Computed values

With DFT-r2SCAN, we obtain for Zr2RuPd [P4/mmm] a permittivity at 633 nm (ε1) of -1.3 and a permittivity at 633 nm (ε2) of 18. Calculations on La3SnO [C2/m, No. 12] with r2SCAN+rVV10 yield a permittivity at 633 nm (ε1) of 0.34 and a permittivity at 633 nm (ε2) of 15. With DFT-r2SCAN, we obtain for AgTi3S6 [P-31c, No. 163] a permittivity at 633 nm (ε1) of 4.8 and a permittivity at 633 nm (ε2) of 7.4. With DFT-r2SCAN, we obtain for BaAuZn2 [R3m, No. 160] a permittivity at 633 nm (ε1) of -9.7 and a permittivity at 633 nm (ε2) of 10. With DFT-r2SCAN, we obtain for BaRuAl3 [Pm-3m, No. 221] a permittivity at 633 nm (ε1) of 13 and a permittivity at 633 nm (ε2) of 9.1. With DFT-r2SCAN, we obtain for Ca6Cu2Sn7 [C2/m, No. 12] a permittivity at 633 nm (ε1) of 6.0 and a permittivity at 633 nm (ε2) of 16. Calculations on TiTa4Fe5 [P4/mmm] with DFT-r2SCAN yield a permittivity at 633 nm (ε1) of 5.1 and a permittivity at 633 nm (ε2) of 25. Calculations on SnGeSb2 [R-3m, No. 166] with r2SCAN+rVV10 yield a permittivity at 633 nm (ε1) of -38 and a permittivity at 633 nm (ε2) of 19. Calculations on Li4Cu2GaGe [P-4m2, No. 115] with DFT-r2SCAN yield a permittivity at 633 nm (ε1) of -12 and a permittivity at 633 nm (ε2) of 2.6. With DFT-r2SCAN, we obtain for TaMo3 [Cmmm] a permittivity at 633 nm (ε1) of -2.2 and a permittivity at 633 nm (ε2) of 24. With DFT-r2SCAN, we obtain for Ca2ZnSi3 [Imm2] a permittivity at 633 nm (ε1) of 4.0 and a permittivity at 633 nm (ε2) of 11. With DFT-r2SCAN, we obtain for NbCuIn2 [P4/mmm, No. 123] a permittivity at 633 nm (ε1) of 9.3 and a permittivity at 633 nm (ε2) of 16.